[r²SCAN ΔSCF on r²SCAN+rVV10 geometries] aminated (001) surface of monoclinic HfO2 with 3.8 bridging NH2 and 3.8 bridging OH groups per nm², Cl atom (bonded to Hf of the surface; accepting an H bond from N, accepting an H bond from O) of reacted HCl (split into Cl (on Hf) and H (on O)), at a coverage of 0.95/nm² (remark: its lab check passed, but had no case like this; the surface is metastable, as it has a lower form; other products may be lower): Cl 2p3/2 binding energy (referenced to the vacuum level of the adsorbate-free surface, calibrated to one measured line) = 202.26 eV
[r²SCAN+rVV10] adsorbate-free Ru(0001), band of the symmetric Ru-Mo stretch of Mo bonded to two Cl and four Ru (mixed with the symmetric Mo-Cl stretch of Cl bonded to Mo and Ru; one mode per cell) at the reacting site after the step MoCl3* → MoCl2* + Cl* (earlier: MoCl5 dissociates at its bond to Cl, then the fragment gives Cl to the face), slab model with a cell area of 1.0 nm² (remark: not checked against measurements; other bonds also changed, which the equation doesn't show; the product may have lower forms): out-of-plane IR intensity per cell = 4.7 km/mol
[harmonic transition-state theory on rev-vdW-DF2] reaction Rh(PF3)* → Rh* + PF3* on Si-terminated MnP-type RhSi(011) (axes b < a < c) precovered with 15.2 Si per nm², periodic surface cell of 1.58 square nanometres (remark: this method missed its lab check on clean surfaces' barriers; the surface itself rearranges; only an estimate, as no saddle converged): log₁₀ of the forward rate constant k_f (s⁻¹) at 200 °C = -4.0, log₁₀ of the forward rate constant k_f (s⁻¹) at 300 °C = -1.0, log₁₀ of the forward rate constant k_f (s⁻¹) at 400 °C = 1.1, log10 of the backward rate constant in site⁻¹ s⁻¹ at 300 °C and unit coverages = 9.6
[optB86b-vdW on r²SCAN geometries] zirconium diboride (P6/mmm, #191), vacancy-mediated migration of gallium, on the Zr sublattice, in a pair with one Zr vacancy (remark: not checked against measurements; may not be converged with the cell's size): binding energy of the solute–vacancy pair (positive values mean binding) = 0.35 eV
[r²SCAN] Cl migration along the Σ9 (221)[1-10] symmetrical tilt grain boundary in fcc Cu (remark: this method missed its lab check): solute segregation energy from the preferred site in bulk copper (negative for binding) = -0.78 eV
[r²SCAN] YAG (YAG) (Ia-3d, #230), Ca_Y defect: unpaired electron count at charge 0 = 1, unpaired electron count at charge -1 = 0.0
[PBEsol on r²SCAN geometries] Na substituting for Ti in amorphous Ti42C17N41, site average (remark: not checked against measurements; a learned potential made the glass; only 1 site gave a value; sites were chosen for an easy hop of the host's atom): solute–vacancy binding energy for an adjacent Ti vacancy (positive = attraction) = -0.04 eV
[r²SCAN] hafnium disilicide (Cmcm, #63), freestanding 3.89 nm (010) film, slab of 26 atomic layers cleaved to leave Si 2.10 Å above the underlying Hf plane on each face: density of states at the Fermi level = 0.240 states/(eV atom)
[r²SCAN-D4//rev-vdW-DF2] sublimation Li2(C11H25N2Si)2(s) → Li2(C11H25N2Si)2(g) (C11H25N2Si has SMILES CC(C)[N-][Si](C)(C)CN1CCCCC1), molecular crystal, space group C2/c, Z = 2 in the primitive cell (remark: the same calculation in rev-vdW-DF2 missed its lab check on differences between like compounds): ΔE_sub (static, no vibrations) = 138.6 kJ/mol, ΔH_sub(298 K) estimated as ΔE_static − 2RT = 133.7 kJ/mol, D4 dispersion contribution to the static sublimation energy = 97.8 kJ/mol
[HSE] corundum (alumina), Ge_Al–C_O complex, charge +1, spin 1, about C1 symmetry, nucleus: O with 4 Al at 1.86 to 2.00 Å, 2.65 Å from the atom with the most spin: isotropic ¹⁷O hyperfine constant A_iso = -9.44 MHz, anisotropic ¹⁷O hyperfine coupling constant b (A∥ = a + 2b) = -4.69 MHz, quadrupolar coupling constant χ of oxygen-17 = 2.13 MHz, nuclear quadrupole coupling asymmetry η = 0.39, spin-up minus spin-down electron count in the atom's Voronoi cell = 0.053 electrons, s-orbital spin population in the atom's PAW sphere = 0.003 electrons
[r²SCAN+rVV10] bare Pt(111), C atom (in C6H18N3Si; bonded to 3 H and N; C-N 1.48 Å; one of 5 alike) of reacted SiH(NMe2)3 (split into C6H18N3Si (on Pt) and H (on Pt)), coverage 0.94 per nm² (remark: other products may be lower): minimum bond distance r_min(C–H) = 1.09 angstrom, longest C-H bond distance = 1.10 angstrom, vertical position with respect to the top non-H surface atom prior to adsorption = 2.9 angstrom
[PBEsol on HSE06 geometries] aluminum nitride, Ga_Al–B_Al complex, charge +1, spin 1/2, about C1 symmetry, nucleus: Al with 4 N at 1.86 to 1.88 Å, 1.88 Å from the atom with the most spin, the higher in isotropic coupling's size of 2 such (remark: the isotropic part lacks core polarization): a_iso(²⁷Al) = -24.0 MHz, ²⁷Al anisotropic hyperfine constant b (A∥ = a + 2b) = 0.94 MHz
[rev-vdW-DF2] bond-breaking step Al(CH3)Cl* → AlCl* + CH3* on the Al/Cu-terminated (101) slab of θ-CuAl2: aluminum-carbon distance in the activated complex (bond being broken) = 2.44 angstrom, imaginary frequency of the transition state (magnitude, rigid slab) = 59 cm⁻¹, net charge on the adsorbate at the saddle point (Bader partitioning) = -0.31 e, ZPE correction to the forward barrier = -0.02 eV
[LC-ωPBE-D3(BJ)/SMD//B3LYP-D4] Ge–Si bond cleavage in Ge(SiH3)3-SiH3 (a cluster model of SiGe) by HF together with H3O⁺ in aqueous solution, 3 more waters included explicitly, 1 mol dm⁻³ etchant with its components already associated, proceeds directly with no adduct (remark: this method missed its lab check; the change with temperature is unreliable; a lower path may exist; ωB97M-V's barriers for Ge and SiGe are far above those from measured etch rates): log10 of the pseudo-first-order Eyring rate constant per bond in s⁻¹ at 80 °C and 1 mol/L preassociated etchant = -18.8
[RPBE on r²SCAN geometries] Nb4N3 (I4/mmm, #139), vacancy-mediated migration of tin, on the Nb sublattice, in a pair with one Nb vacancy (remark: not checked against measurements; the host rearranges differently round the pair and the lone vacancy): binding energy of the solute–vacancy pair (positive values mean binding) = 0.65 eV
[r²SCAN] W self-diffusion along the Σ9 (221)[1-10] symmetric tilt grain boundary in bcc W (remark: this method missed its lab check; may depend on the cell's width): energy required to form a W self-interstitial = 0.63 eV